DFT results

[r2SCAN+D3(BJ)] germanium tetrafluoride in I-43m, No. 217, at 2 GPa: computed direct gap Eg,dir = 6.264 eV
[PBEsol] Mg3Ni2PdGa3 in P-6, -1% uniaxial strain along [11-20]: average DOS within approximately ±0.2 eV of the Fermi level = 0.438 states/eV per atom, applied uniaxial stress (σ > 0 for tension) = -0.940 GPa
[r2SCAN+D3(BJ)] C18H10F2N2O4 in P-1, No. 2, at 2 GPa (remark: without LO-TO splitting): top zone-centre optical mode = 3282 cm⁻¹
[DSH] C8O4Te2 in Pnnm, No. 58: computed direct gap Eg,dir = 2.698 eV
[r2SCAN+SOC] GaNi5P in P4/mmm, No. 123: average DOS within approximately ±0.2 eV of the Fermi level = 0.171 states/eV per atom
[r2SCAN] PtPdB in P2/m, No. 10, +0.75% biaxial strain in the (001) plane: average DOS within approximately ±0.2 eV of the Fermi level = 0.254 states/eV per atom, strain energy = 0.875 meV atom⁻¹, average in-plane stress (tensile positive) = 1.330 GPa
[HSE12s] Zn3S2Se in R3m: computed direct gap Eg,dir = 2.894 eV, orientationally averaged effective hole mass (harmonic average) = 0.408 m_0
[r2SCAN] BiBa2Br in R-3m, No. 166: volume per atom = 43.6 Å³/atom
[LDA] BiAg6Au2 in Immm, No. 71 (remark: doubtful: it includes the strain energy of another functional's geometry): formation energy from the elements = 0.07 eV/atom
[HSE03] W7Ta in P4/mmm, No. 123: computed band gap = 0.00 eV
[r2SCAN] Fe9Al2Ga in P-3m1: lattice parameter along the a axis = 5.152 Å, cell length c = 6.309 Å, crystal density = 7.171 g/cc, average nearest-neighbour interatomic distance = 2.571 Å
[LDA] Si7C6Ge in R3m, No. 160: volume per atom = 11.6 Å³/atom